r²SCAN+U gives BaBi3Fe3TiO12 [R3] (at T = 300 K) an a-axis κ_ph within one 100 nm crystallite of 1.6 W/m·K, a b-axis lattice thermal conductivity of a single 100 nm grain of 1.6 W/m·K and a c-axis lattice thermal conductivity of a single 100 nm grain of 1.4 W/m·K.

r²SCAN+U gives Cu2NiGeO4 [P2/m] (at T = 600 K) a median group speed of heat-carrying modes in the direction of poorest heat conduction of 2.4 km s⁻¹ and a median relaxation time τ of the heat carriers in the most thermally resistive direction of 9.0 ps.